First-principles data

amorphous InGaZnO4 of low density (5.53 g/cm³), Zn atom (neighbours O at 1.89, 2.16, 2.19 and 2.29 Å; H at 1.63 Å; nearest metal In at 2.92 Å; 1.63 Å from the defect) at interstitial H (charge -1; as H on metal; nearest metals Zn at 1.6 Å, In at 2.0 Å, Zn at 3.2 Å, Zn at 3.3 Å and In at 3.7 Å) | HSE06 on r²SCAN geometries (remark: such values missed their lab check; a learned potential made the glass; usually not the lowest form at this charge) | C_Q(⁶⁷Zn): -26.6 MHz | asymmetry parameter of the nuclear quadrupole interaction: 0.75
gas-phase dissociation ZnMe(iPr) → ZnMe + iPr | CCSD(T)//ωB97X-D3(BJ) (remark: not checked against measurements) | bond dissociation energy at 0 K: 2.84 eV
SiC (P6_3mc, hexagonal), Sb on Si's site at the stacking fault (4,1) on (0001), 4H polytype, Zhdanov stacking sequence running towards the silicon face, in the +1 charge state | r²SCAN (VASP) (remark: not checked against measurements; uncertain by about 0.005 eV from the potential step across the fault) | segregation energy (on the site nearest the fault plane, negative if bound, from the bulk's hexagonal site, from the side of the polar fault on which the guest's energy is lower): 0.124 eV | segregation energy (on the lowest site near the fault, negative if bound, from the bulk's hexagonal site, from the side of the polar fault on which the guest's energy is lower): 0.021 eV
free-standing ZrO2 slab (parent phase: polar orthorhombic Pca21, orientation: (101), cation layers: 8), c as the polar axis, uptake of 4 H2O per surface plus transfer of 1 H⁺ from the positive to the negative surface, cell area 37 Å² | PBEsol on r²SCAN+rVV10 geometries (remark: not checked against measurements; some molecules are loosely bound and turn easily; sensitive to the arrangement of H) | difference in vacuum energy level, positively poled face minus negatively poled face: 1.23 eV